Relaxed structures from a DFT study of O on Si's site at the 30° Shockley partial in Si (Fd-3m)

They can include metastable forms and reference structures, such as a clean host or a free molecule. Learned potentials proposed many of the starting structures, and made any amorphous part.

The defect in the dipole's cell (OSi575), relaxed in r2SCAN:
576
Lattice="20.5541 -18.8822 0.9265 19.5229 18.8822 -0.7957 0 0 15.3992" pbc="T T T"
Si 11.99 9.038 -0.324
Si 27.568 9.81 -0.256
Si 16.496 5.886 -0.151
Si 25.373 6.676 -0.151
Si 25.358 9.022 -0.174
Si 14.229 9.822 -0.217
Si 14.253 12.194 -0.211
Si 16.548 3.53 -0.079
Si 23.164 5.886 -0.108
Si 18.722 6.666 -0.117
Si 18.706 9.023 -0.142
Si 20.929 9.807 -0.133
Si 20.941 12.163 -0.115
Si 23.161 12.949 -0.136
Si 16.497 12.961 -0.139
Si 16.552 15.322 -0.081
Si 23.197 15.306 -0.078
Si 21.012 2.74 -0.03
Si 23.216 3.534 -0.044
Si 18.794 16.11 -0.047
Si 12.383 -0.416 0.142
Si 18.922 -0.401 0.09
Si 14.555 0.386 0.073
Si 21.128 0.387 0.076
Si 12.426 -2.786 0.267
Si 25.774 -2.719 0.263
Si 28.099 -6.631 0.402
Si 10.291 -6.045 0.437
Si 10.288 -3.735 0.435
Si 30.344 -3.392 0.435
Si 30.326 -5.797 0.493
Si 8.052 -6.738 0.556
Si 5.883 -2.776 0.665
Si 32.609 -2.699 0.802
Si 5.955 -0.394 0.838
Si 3.792 0.412 0.919
Si 39.499 -0.4 1.008
Si 37.284 0.398 1.028
Si 4.062 2.768 1.148
Si 32.772 -0.349 1.181
Si 6.33 3.535 1.234
Si 6.374 5.902 1.312
Si 33.09 3.599 1.429
Si 33.121 5.935 1.478
Si 8.623 6.657 1.513
Si 28.684 6.717 1.648
Si 28.684 9.052 1.65
Si 10.873 9.857 1.57
Si 9.189 -0.629 1.713
Si 10.948 2.693 1.679
Si 30.879 2.882 1.701
Si 13.132 5.882 1.679
Si 15.354 9.033 1.722
Si 13.171 3.517 1.763
Si 19.838 5.879 1.819
Si 26.482 5.92 1.778
Si 15.363 6.67 1.755
Si 22.054 6.666 1.817
Si 22.036 9.018 1.792
Si 17.588 9.812 1.775
Si 24.252 9.801 1.761
Si 24.256 12.149 1.774
Si 17.607 12.172 1.789
Si 19.837 12.956 1.814
Si 17.677 2.741 1.872
Si 24.318 2.756 1.897
Si 19.893 3.525 1.885
Si 26.499 3.578 1.862
Si 19.888 15.314 1.871
Si 22.114 16.109 1.865
Si 15.603 -0.404 2.047
Si 22.266 -0.397 2.005
Si 28.8 -0.359 1.993
Si 11.248 0.365 2.037
Si 17.81 0.388 2.015
Si 24.462 0.405 1.988
Si 17.937 -16.125 2.066
Si 20.17 -15.325 2.053
Si 20.228 -12.967 2.137
Si 20.186 -3.536 2.119
Si 15.73 -2.76 2.132
Si 22.405 -2.749 2.128
Si 15.81 -12.169 2.196
Si 22.46 -12.178 2.157
Si 15.818 -9.82 2.226
Si 22.484 -9.817 2.192
Si 18.034 -9.032 2.189
Si 24.717 -9.033 2.242
Si 18.018 -6.678 2.18
Si 24.712 -6.67 2.225
Si 13.573 -5.916 2.242
Si 20.236 -5.891 2.171
Si 13.531 -3.561 2.193
Si 26.909 -3.513 2.229
Si 26.943 -5.877 2.302
Si 9.175 -2.89 2.326
Si 29.131 -2.686 2.304
Si 30.872 0.615 2.266
Si 29.199 -9.839 2.397
Si 11.387 -9.081 2.35
Si 11.379 -6.741 2.371
Si 31.449 -6.638 2.451
Si 6.948 -5.965 2.502
Si 6.966 -3.624 2.541
Si 33.702 -5.899 2.637
Si 33.754 -3.536 2.701
Si 7.259 0.365 2.688
Si 36.017 -2.771 2.784
Si 2.704 -0.402 2.825
Si 0.507 0.401 2.856
Si 36.276 -0.415 2.976
Si 34.113 0.394 3.024
Si 7.474 2.708 3.143
Si 34.19 2.764 3.293
Si 32.023 6.71 3.428
Si 9.744 3.436 3.533
Si 9.748 5.83 3.473
Si 11.989 9.038 3.524
Si 29.785 3.716 3.599
Si 29.783 6.022 3.576
Si 11.983 6.655 3.575
Si 14.231 9.811 3.636
Si 27.582 9.805 3.605
Si 14.258 12.178 3.646
Si 14.314 2.735 3.732
Si 16.489 5.884 3.7
Si 23.172 5.889 3.747
Si 18.716 6.665 3.733
Si 25.38 6.689 3.708
Si 18.704 9.023 3.705
Si 25.363 9.034 3.683
Si 20.928 9.809 3.716
Si 20.946 12.167 3.731
Si 16.5 12.952 3.718
Si 23.17 12.954 3.711
Si 21.015 2.742 3.826
Si 27.642 2.779 3.757
Si 16.539 3.525 3.774
Si 23.217 3.535 3.817
Si 16.56 15.311 3.78
Si 23.218 15.311 3.764
Si 18.797 16.106 3.812
Si 18.961 -0.397 3.937
Si 21.164 0.39 3.931
Si 27.695 0.413 3.9
Si 21.264 -16.115 3.97
Si 16.874 -15.317 4.024
Si 23.509 -15.32 4.004
Si 19.064 -2.751 4.035
Si 12.23 -0.433 4.048
Si 25.526 -0.391 3.953
Si 14.444 0.383 3.955
Si 16.912 -12.962 4.101
Si 23.57 -12.96 4.085
Si 19.131 -12.174 4.074
Si 19.144 -9.817 4.11
Si 21.368 -9.032 4.116
Si 21.353 -6.675 4.106
Si 16.906 -5.896 4.107
Si 23.579 -5.893 4.136
Si 16.855 -3.543 4.057
Si 23.532 -3.537 4.077
Si 12.42 -2.781 4.125
Si 25.751 -2.739 4.121
Si 25.813 -12.183 4.155
Si 12.508 -9.842 4.249
Si 25.842 -9.814 4.18
Si 14.713 -9.036 4.163
Si 14.696 -6.687 4.157
Si 28.082 -9.032 4.297
Si 28.094 -6.651 4.252
Si 10.25 -5.925 4.294
Si 30.332 -5.83 4.344
Si 10.23 -3.562 4.299
Si 30.347 -3.442 4.284
Si 8.049 -6.731 4.415
Si 5.924 -2.797 4.508
Si 32.64 -2.738 4.621
Si 6.132 -0.432 4.623
Si 3.922 0.393 4.716
Si 30.943 0.605 4.723
Si 33.008 -0.405 4.932
Si 39.507 -0.408 4.91
Si 37.32 0.397 4.952
Si 4.076 2.758 4.987
Si 6.341 3.522 5.068
Si 33.133 3.608 5.25
Si 6.38 5.892 5.155
Si 33.139 5.944 5.325
Si 30.938 2.849 5.414
Si 8.627 6.651 5.36
Si 10.873 9.848 5.424
Si 10.919 2.68 5.544
Si 13.12 5.874 5.533
Si 28.699 6.708 5.545
Si 28.691 9.046 5.526
Si 13.154 3.503 5.618
Si 26.497 5.902 5.624
Si 15.356 6.66 5.608
Si 15.353 9.024 5.575
Si 22.034 9.02 5.642
Si 17.588 9.802 5.625
Si 24.249 9.806 5.613
Si 17.615 12.161 5.639
Si 24.25 12.152 5.63
Si 29.006 -0.349 5.737
Si 17.678 2.743 5.719
Si 24.345 2.748 5.744
Si 19.89 3.528 5.734
Si 26.542 3.55 5.681
Si 19.838 5.883 5.668
Si 22.053 6.668 5.666
Si 19.844 12.951 5.662
Si 19.904 15.309 5.718
Si 22.131 16.109 5.708
Si 17.835 0.391 5.842
Si 17.954 -16.118 5.929
Si 20.18 -15.317 5.915
Si 15.637 -0.404 5.856
Si 22.266 -0.398 5.887
Si 24.467 0.396 5.884
Si 20.233 -12.96 5.992
Si 15.825 -12.159 6.044
Si 22.463 -12.171 6.012
Si 22.487 -9.811 6.045
Si 18.04 -9.027 6.042
Si 18.018 -6.674 6.035
Si 20.235 -5.89 6.026
Si 13.539 -3.562 6.044
Si 20.184 -3.535 5.975
Si 15.737 -2.758 5.975
Si 22.401 -2.751 5.986
Si 11.091 0.346 5.988
Si 15.824 -9.811 6.079
Si 24.721 -9.029 6.095
Si 24.719 -6.665 6.075
Si 13.58 -5.916 6.088
Si 26.953 -5.873 6.15
Si 26.927 -3.505 6.076
Si 29.164 -2.685 6.141
Si 29.199 -9.847 6.248
Si 11.39 -9.078 6.182
Si 11.383 -6.74 6.176
Si 31.447 -6.651 6.309
Si 9.149 -2.881 6.306
Si 6.943 -5.97 6.365
Si 6.948 -3.63 6.424
Si 33.701 -5.911 6.489
Si 33.754 -3.551 6.549
Si 36.012 -2.774 6.638
Si 2.791 -0.403 6.631
Si 7.091 0.393 6.641
Si 0.604 0.401 6.677
Si 36.205 -0.41 6.861
Si 34.019 0.425 6.907
Si 9.142 -0.626 6.956
Si 7.444 2.726 7.013
Si 34.17 2.781 7.152
Si 9.741 5.836 7.33
Si 32.033 6.703 7.279
Si 9.729 3.445 7.39
Si 29.87 3.514 7.44
Si 29.841 5.878 7.422
Si 11.978 6.657 7.429
Si 11.987 9.041 7.381
Si 25.377 6.678 7.545
Si 25.36 9.023 7.526
Si 14.232 9.81 7.488
Si 27.577 9.795 7.465
Si 14.262 12.176 7.498
Si 14.326 2.735 7.578
Si 27.67 2.766 7.596
Si 16.545 3.531 7.623
Si 16.494 5.888 7.551
Si 23.169 5.884 7.593
Si 18.719 6.668 7.584
Si 18.703 9.024 7.559
Si 20.927 9.809 7.568
Si 20.94 12.165 7.586
Si 16.507 12.946 7.562
Si 23.16 12.952 7.567
Si 16.576 15.302 7.62
Si 23.197 15.308 7.624
Si 27.91 0.428 7.709
Si 21.015 2.74 7.671
Si 23.219 3.531 7.654
Si 18.815 16.105 7.655
Si 21.284 -16.114 7.821
Si 23.525 -15.32 7.849
Si 12.38 -0.417 7.842
Si 18.932 -0.398 7.8
Si 25.684 -0.387 7.781
Si 14.552 0.386 7.773
Si 21.142 0.388 7.794
Si 16.868 -15.319 7.88
Si 23.578 -12.96 7.933
Si 19.132 -12.173 7.928
Si 16.849 -3.54 7.911
Si 23.547 -3.528 7.927
Si 19.059 -2.752 7.89
Si 16.911 -12.962 7.956
Si 25.821 -12.187 8.002
Si 19.148 -9.816 7.962
Si 25.845 -9.817 8.03
Si 14.709 -9.041 8.017
Si 21.372 -9.029 7.968
Si 14.687 -6.691 8.011
Si 21.361 -6.671 7.957
Si 16.898 -5.895 7.961
Si 23.589 -5.887 7.986
Si 12.426 -2.786 7.968
Si 25.776 -2.74 7.97
Si 12.497 -9.832 8.101
Si 28.084 -9.032 8.147
Si 28.094 -6.65 8.104
Si 10.293 -6.047 8.141
Si 10.287 -3.737 8.137
Si 30.344 -3.434 8.141
Si 30.329 -5.824 8.199
Si 8.056 -6.748 8.268
Si 5.882 -2.775 8.366
Si 32.637 -2.745 8.464
Si 5.954 -0.392 8.54
Si 3.789 0.412 8.623
Si 39.589 -0.41 8.721
Si 37.41 0.395 8.746
Si 32.933 -0.411 8.796
Si 4.062 2.768 8.85
Si 6.331 3.535 8.935
Si 6.375 5.902 9.015
Si 33.127 3.597 9.135
Si 33.138 5.933 9.183
Si 8.623 6.658 9.217
Si 10.872 9.861 9.28
Si 9.186 -0.629 9.413
Si 10.946 2.693 9.379
Si 30.944 2.821 9.411
Si 13.131 5.882 9.38
Si 28.721 6.647 9.368
Si 15.354 9.032 9.43
Si 28.701 9.004 9.364
Si 13.169 3.517 9.464
Si 26.528 3.561 9.499
Si 19.837 5.88 9.518
Si 26.498 5.903 9.456
Si 15.362 6.67 9.459
Si 22.054 6.666 9.514
Si 22.035 9.018 9.491
Si 17.587 9.809 9.479
Si 24.251 9.8 9.459
Si 24.255 12.149 9.474
Si 17.609 12.169 9.497
Si 19.838 12.954 9.518
Si 17.676 2.741 9.571
Si 24.344 2.745 9.576
Si 19.892 3.526 9.582
Si 19.892 15.311 9.58
Si 22.117 16.109 9.571
Si 15.6 -0.405 9.747
Si 22.316 -0.394 9.712
Si 28.944 -0.355 9.727
Si 11.245 0.365 9.737
Si 17.805 0.388 9.714
Si 24.537 0.398 9.696
Si 17.954 -16.122 9.783
Si 20.182 -15.32 9.765
Si 20.234 -12.963 9.844
Si 20.194 -3.532 9.824
Si 15.729 -2.761 9.833
Si 22.415 -2.747 9.835
Si 15.823 -12.166 9.901
Si 22.466 -12.174 9.862
Si 15.824 -9.818 9.93
Si 22.487 -9.814 9.896
Si 18.039 -9.029 9.892
Si 24.721 -9.03 9.945
Si 18.022 -6.676 9.883
Si 24.717 -6.667 9.928
Si 13.572 -5.92 9.947
Si 20.241 -5.887 9.875
Si 13.53 -3.564 9.895
Si 26.924 -3.513 9.933
Si 31.089 0.533 9.915
Si 26.95 -5.877 10.005
Si 9.173 -2.889 10.027
Si 29.152 -2.695 10.011
Si 29.2 -9.837 10.104
Si 11.389 -9.089 10.059
Si 11.378 -6.747 10.076
Si 31.447 -6.631 10.168
Si 6.946 -5.963 10.203
Si 6.965 -3.623 10.242
Si 33.706 -5.901 10.339
Si 33.758 -3.54 10.394
Si 7.256 0.366 10.389
Si 36.033 -2.79 10.475
Si 2.719 -0.403 10.544
Si 0.527 0.4 10.586
Si 34.254 0.365 10.64
Si 36.386 -0.448 10.662
Si 7.475 2.709 10.844
Si 34.172 2.72 11.013
Si 32.016 6.672 11.134
Si 9.745 3.436 11.234
Si 9.749 5.83 11.175
Si 11.989 9.039 11.229
Si 29.811 5.898 11.309
Si 11.984 6.655 11.277
Si 14.228 9.819 11.342
Si 27.583 9.796 11.295
Si 14.314 2.734 11.431
Si 27.613 2.799 11.422
Si 29.815 3.545 11.366
Si 16.49 5.883 11.401
Si 23.176 5.884 11.437
Si 18.716 6.665 11.433
Si 25.386 6.674 11.391
Si 18.704 9.023 11.407
Si 25.365 9.022 11.374
Si 20.928 9.808 11.416
Si 14.252 12.19 11.356
Si 20.946 12.166 11.433
Si 16.496 12.953 11.423
Si 23.169 12.952 11.412
Si 21.023 2.741 11.516
Si 16.539 3.524 11.473
Si 23.229 3.531 11.498
Si 16.551 15.312 11.489
Si 23.218 15.31 11.468
Si 18.79 16.105 11.517
Si 18.962 -0.4 11.629
O 31.473 0.326 11.557
Si 21.168 0.389 11.615
Si 27.83 0.474 11.627
Si 21.274 -16.114 11.679
Si 16.856 -15.329 11.741
Si 23.516 -15.316 11.709
Si 19.061 -2.754 11.735
Si 12.227 -0.434 11.747
Si 25.636 -0.371 11.67
Si 14.44 0.382 11.653
Si 16.904 -12.976 11.81
Si 23.575 -12.956 11.789
Si 19.126 -12.178 11.781
Si 19.144 -9.821 11.814
Si 21.37 -9.028 11.819
Si 21.362 -6.669 11.809
Si 16.901 -5.905 11.808
Si 23.591 -5.879 11.839
Si 16.852 -3.549 11.757
Si 23.555 -3.521 11.782
Si 12.418 -2.782 11.824
Si 25.785 -2.717 11.829
Si 25.817 -12.176 11.858
Si 25.847 -9.806 11.883
Si 14.705 -9.055 11.866
Si 14.692 -6.701 11.859
Si 12.502 -9.87 11.955
Si 28.084 -9.021 12.003
Si 28.098 -6.636 11.959
Si 10.248 -5.927 11.994
Si 10.229 -3.564 11.999
Si 30.343 -3.404 12.005
Si 8.049 -6.737 12.109
Si 30.325 -5.804 12.062
Si 5.923 -2.794 12.208
Si 32.619 -2.701 12.288
Si 6.134 -0.43 12.328
Si 32.833 -0.327 12.335
Si 3.926 0.394 12.43
Si 39.49 -0.409 12.632
Si 37.293 0.394 12.679
Si 4.082 2.759 12.69
Si 6.345 3.525 12.769
Si 6.384 5.895 12.856
Si 32.932 3.394 12.972
Si 33.05 5.797 13.023
Si 8.629 6.655 13.061
Si 10.873 9.856 13.126
Si 10.92 2.68 13.244
Si 13.123 5.872 13.232
Si 28.693 6.694 13.224
Si 28.687 9.036 13.211
Si 30.678 2.453 13.283
Si 13.156 3.502 13.318
Si 26.487 5.9 13.319
Si 15.357 6.662 13.308
Si 15.353 9.026 13.276
Si 22.035 9.017 13.338
Si 17.587 9.805 13.327
Si 24.25 9.798 13.307
Si 24.251 12.146 13.327
Si 17.612 12.165 13.343
Si 17.681 2.742 13.416
Si 24.334 2.752 13.437
Si 19.895 3.526 13.428
Si 26.529 3.553 13.38
Si 19.84 5.881 13.365
Si 22.056 6.665 13.36
Si 19.842 12.952 13.364
Si 19.896 15.31 13.422
Si 22.125 16.108 13.41
Si 17.831 0.389 13.533
Si 17.95 -16.121 13.636
Si 20.179 -15.316 13.618
Si 15.635 -0.406 13.551
Si 22.261 -0.4 13.567
Si 29.176 0.065 13.557
Si 24.461 0.4 13.553
Si 20.236 -12.956 13.695
Si 15.755 -12.241 13.746
Si 22.469 -12.159 13.713
Si 22.5 -9.793 13.745
Si 18.012 -9.061 13.741
Si 18.004 -6.699 13.734
Si 20.225 -5.902 13.725
Si 13.537 -3.566 13.742
Si 20.179 -3.544 13.672
Si 15.734 -2.761 13.673
Si 22.398 -2.753 13.681
Si 11.093 0.346 13.687
Si 15.788 -9.869 13.778
Si 24.739 -8.996 13.795
Si 24.752 -6.617 13.777
Si 13.576 -5.921 13.786
Si 27.014 -3.38 13.781
Si 29.201 -9.842 13.95
Si 11.385 -9.085 13.878
Si 11.38 -6.746 13.874
Si 26.998 -5.789 13.853
Si 29.279 -2.433 13.851
Si 31.442 -6.64 14.012
Si 9.148 -2.88 14.004
Si 6.94 -5.966 14.055
Si 6.948 -3.628 14.12
Si 33.683 -5.87 14.187
Si 33.718 -3.492 14.252
Si 35.98 -2.756 14.333
Si 2.777 -0.404 14.339
Si 7.096 0.394 14.342
Si 0.583 0.4 14.392
Si 36.017 -0.383 14.519
Si 33.745 0.441 14.534
Si 9.145 -0.626 14.657
Si 7.447 2.726 14.713
Si 34.118 2.759 14.854
Si 9.743 5.835 15.028
Si 32.009 6.681 14.967
Si 9.731 3.445 15.09
Si 29.803 5.908 15.123
Si 11.981 6.656 15.126
Si 29.782 3.555 15.163
Si 14.329 2.734 15.277
Si 27.79 0.468 15.419
Si 27.591 2.807 15.351
Si 21.285 -16.115 15.52
Si 23.526 -15.318 15.548
Si 25.602 -0.374 15.478
Si 16.829 -15.333 15.57
Si 23.58 -12.957 15.63
Si 19.115 -12.182 15.623
Si 16.844 -3.546 15.607
Si 23.547 -3.525 15.62
Si 19.053 -2.755 15.585
Si 16.889 -12.979 15.651
Si 25.822 -12.181 15.699
Si 19.14 -9.825 15.659
Si 25.849 -9.809 15.727
Si 14.699 -9.054 15.712
Si 21.366 -9.031 15.665
Si 14.682 -6.7 15.707
Si 21.359 -6.673 15.653
Si 16.892 -5.903 15.657
Si 23.588 -5.882 15.683
Si 12.489 -9.848 15.792
Si 28.085 -9.019 15.843
